Simulation summary

## orthorhombic Sn4AuK3 (No. 59), P = 1 GPa
HSE06 results
calculated minimum direct band gap: 0.966 eV

## trigonal Zn3CdS3Se (No. 156)
PBEsol results
elastic-constant Debye temperature T_D: 287.1 K

## TiFe2Al (P4/mmm)
rVV10 results
density of states N(E) averaged over approximately E_F ± 0.2 eV: 0.987 states/eV per atom
Fermi-surface average of v_F: 2.261 10⁵ m/s
near-E_F spin polarization: -58.62 %
max. atomic spin moment m_s: 0.478 μ_B
magneto-crystalline anisotropy energy per atom (positive values indicate an easy axis): 0.005 meV per atom
E_MCA/V (easy axis positive): 0.064 MJ/m³

## Pt2Al3 (P-3m1), +1.2% uniaxial strain along [0001]
PBEsol results
lowest Γ-point phonon frequency excluding acoustic modes (imaginary reported as negative): 109.8 1/cm

## cubic Ni4MnSc (No. 216)
r²SCAN+rVV10 results
calculated E_gap: 0.0 eV

## Zr4NiSi4 (C2/m)
PET-OMat-S (machine-learned potential) results
enthalpy of formation: -0.9 eV/atom

## trigonal ZrVCrN3 (No. 156), +1.5% (0001) biaxial strain, out-of-plane dimension fixed
PBEsol results
⟨d_NN⟩: 2.107 Å
shortest bond length from V to its first coordination sphere: 2.080 Å
distance from V to its farthest first-shell neighbor: 2.145 Å

## tetragonal CBrN (No. 129), P = 1 GPa
LDA results
volume per atom: 19 Å³/atom